DFT results

Calculations on B-site C in cubic boron monoarsenide [F-43m, cubic] (charge-neutral paramagnetic centers with 1 unpaired electron, N_def = 1×10^20 cm^-3) with PBEsol (partly with r²SCAN force constants) + T-matrix and Boltzmann transport (remark: the same calculation in r2SCAN missed its lab check; leaves out scattering by the defect's spin or reorientation; rough, as its electronic state depends on the k-points; sensitive to a small gap between the defect's levels) yield a 200 K lattice thermal conductivity of 325 W/(m K), a 400 K lattice thermal conductivity of 208 W/(m K) and a 600 K lattice thermal conductivity of 158 W/(m K).
With r²SCAN, we obtain for Be-doped GaN (P63mc, 2.78% of Ga sites substituted, 1.2×10²¹ cm⁻³) (periodic charge-neutral doping, pristine r2SCAN lattice constants, SOC not included) (remark: the same calculation in HSE06 missed its lab check) an optical band gap widening of the undoped host with the same number of holes in the rigid-band model of 0.284 eV, an optical m* (undoped host, RBA, same hole density p) of 1.45 m0 and an unscreened intraband plasma energy ħω_p of the dopant-free host with the Fermi level rigidly shifted to the same hole density of 1.08 eV.
Calculations on single Zr atom on freestanding pristine monolayer 1T-SnS2 with rev-vdW-DF2 on r²SCAN+rVV10 geometries (remark: not checked against measurements; a trap on the path costs more to leave; assumes that the spin changes freely) yield a penetration barrier through the sheet from the landing site of 1.42 eV.
Calculations on the gas-phase dissociation TeH(OMe) → TeH + OCH3 with B2GP-PLYP-D3(BJ)//ωB97X-D3(BJ) (remark: not checked against measurements) yield a bond dissociation energy D_0 of 2.00 eV.
Calculations on the reaction [C4H12NSi]H* + Ru(EtCp)2 → [C4H12NSi]Ru(EtCp)* + EtCpH (Ru(EtCp)2 = bis(ethylcyclopentadienyl)ruthenium) at a full inhibitor layer of bis(dimethylamino)dimethylsilane (bound by SiMe2(NMe2)2 + 2 H* → SiC4H13N* + C2H7N; 2.0 per nm²), less one molecule per cell, on amorphous WO3 with 4.1 × 10¹⁴ OH/cm² (model of W native oxide) (1.46 nm² supercell) with HSE06-D3(BJ)//r²SCAN+rVV10 (remark: not checked against measurements; one patch of a glass that a learned potential made) yield a transition-state energy relative to the separated reactants of 2.61 eV, a surface reaction barrier starting from the adsorbed state of 3.80 eV and an adsorbed-product state energy with respect to the isolated reactants of 1.68 eV.
Calculations on a substrate-free TiO2 film (tetragonal rutile, P42/mnm) with (110) orientation and 4 layers of cations (cell: 2×1, cell area: 38 Å², NH3 uptake: 2 per face per cell) with r²SCAN on r²SCAN+rVV10 geometries (remark: not checked against measurements; these methods wrongly put other TiO2 phases below rutile) yield a total energy referenced to the bulk P42/mnm rutile phase and isolated NH3 molecules (T = 0 K) of -10.3 meV per cation.
With CCSD(T)//PBE0-D3(BJ), we obtain for the gas-phase reaction NbO(NEtMe)3 → NbO(NEtMe)2 + NEtMe (remark: not checked against measurements) a bond dissociation energy at 298 K (as an enthalpy) of 354.2 kJ mol⁻¹.
With rev-vdW-DF2, we obtain for the dissociation of adsorbed CH2ICHO into adsorbed CH2ICH and O on Ru(0001) (remark: not checked against measurements) a reaction energy E_rxn, non-interacting separate adsorbates of -0.97 eV.
Calculations on an ordered monolayer of the phosphonic acid C4H11O3P (R-PO(OH)2 → RPO3* + H2, R = butyl) on clean cobalt (0001) surface (3.17 × 10¹⁴ molecules/cm², 1 per cell) with BEEF-vdW on rev-vdW-DF2 geometries (remark: not checked against measurements; uncertain by about 0.2 μB) yield a change in spin moment of the ferromagnetic slab upon adsorption of 0.4 μB per molecule.
Calculations on the Sc–Kr pair (neutral atoms, isolated) (spin-polarized (unrestricted), lowest state found) with scalar-relativistic r²SCAN yield an expectation value of the total spin-squared operator S² at r = 0.6 Å of 0.75, an expectation value of the total spin-squared operator S² at r = 0.7 Å of 0.75, an expectation value of the total spin-squared operator S² at r = 0.8 Å of 0.76, an expectation value of the total spin-squared operator S² at r = 0.9 Å of 0.75, an expectation value of the total spin-squared operator S² at r = 1 Å of 8.76 and an expectation value of the total spin-squared operator S² at r = 1.1 Å of 8.76.
Calculations on the gas-phase dissociative electron attachment e⁻ + AlH(OEt) → AlH + OEt⁻ with PBE0-D3(BJ)//ωB97X-D3(BJ) (remark: not checked against measurements) yield a thermochemical threshold at 0 K of 1.90 eV.
Calculations on perovskite LaScO3 ((001) film at +3% biaxial strain, space group P21/m, pseudocubic axes a ≤ b) with DFT-LDA (remark: the same calculation in r2SCAN+rVV10 missed its lab check; r2SCAN+rVV10 missed a lab check of how strain shifts anatase's soft mode) yield a soft-mode frequency along the a axis of 99 1/cm, a polar soft-mode frequency ωSM along b of 120 1/cm, a soft-mode frequency ωs in the c direction of 147 1/cm, a Δε_soft/ε_ion along a of 0.11, a relative weight of the soft mode in the phonon part of the permittivity (E ∥ b) of 0.54 and a soft-mode fraction of the ionic dielectric constant along c of 0.17.